HfPdBi [I4mm] / DFT (PBEsol) / density of states within about 0.4 eV of the Fermi level 0.534 states/eV per atom
Si2CGe [Pmn2_1], P_{C} center, 12.5% P doping / PBE+D3(BJ) / density of states within about 0.4 eV of the Fermi level 0.128 states/eV per atom
Al14GeP12As3 [Cm] / DFT (PBE) / lattice constant a 6.829 Å / lattice constant b 11.83 Å / lattice constant c 16.14 Å
Li2Cs2BrCl3 [P-4m2] / PET-OMat-S (machine-learned potential) / volume 31.0 Å³/atom
β-GaS [P6_3/mmc], isolated sheet, 2-layer / PET-OMat-S+D3(BJ) (machine-learned potential) / cleavage energy 0.30 J/m2
Zn5S2Te3 (11-20) [R3m], film 6.1 angstroms in thickness / DFT (PBEsol) / surface energy 0.32 J/m2
ZnTeO4 (1 0 0) [Pnma], film 14.6 angstroms in thickness / r2SCAN meta-GGA (remark: doubtful: it includes the strain energy of another functional's geometry) / surface energy 1.39 J/m2
Ga2InPAs2 (11-20) [P3m1], film 6.2 angstroms in thickness / r2SCAN meta-GGA / ionization energy 5.33 eV
Al3Ru2, slab model of the (001) surface, about 7 Å thick, with cobalt in place of the outermost aluminum / DFT (PBE) / density of states within about 0.2 eV of the Fermi level 1.497 states/eV per atom / spin polarisation near the Fermi level -31.05 % / largest spin moment on one atom 2.148 μB
AlSb [Cmcm] / DFT (PBEsol) / lattice constant a 5.605 Å / lattice constant b 6.272 Å / lattice constant c 5.221 Å / density 5.384 g/cm³ / mean distance to the nearest neighbour 2.802 Å / shortest distance between two atoms 2.802 Å; vs lab value: AlSb (cubic, F-43m): density 4.26 g/cm³ (298 K)
zinc-blende BP / DFT (PBEsol) / birefringence (extraordinary less ordinary index) 0.000
Bi2Sb2SeTe2S3, isolated sheet / PBE+D3 / computed widest gap near the Fermi level 0.415 eV / computed gap between filled and empty levels 0.415 eV
Na4SSe [P4/mmm] / r2SCAN meta-GGA / computed band gap 2.86 eV
Al4Sr (1 0 0) [I4/mmm], film 6.7 angstroms in thickness / DFT (PBE) / surface energy 0.84 J/m2
MoWSO3 [Amm2] / PET-MAD-S 1.6 (machine-learned potential) / shear modulus (Hill average) 90.98 GPa / Young's modulus (Hill average) 235.9 GPa / highest zone-centre vibration of the computed cell 604.7 cm⁻¹ / Poisson's ratio (Hill average) 0.296 / longitudinal speed of sound in a polycrystal 6.349 km/s / transverse speed of sound in a polycrystal 3.415 km/s
Ta2O5 (0 1 0) [Pmmn], film 19.5 angstroms in thickness / r2SCAN+rVV10 / electron affinity 4.43 eV; vs lab value: Ta2O5 (phase not stated): electron affinity 3.3 eV